Computed values

| Crystal | System | Method | Mean NN distance [Å] | Height difference between the highest and lowest nuclei in the film [Å] | Smallest interatomic separation [Å] |
|---|---|---|---|---|---|
| hcp cadmium | (0001) facet, 13.2 Å film | PBE | 3.020 | 11.21 | 3.020 |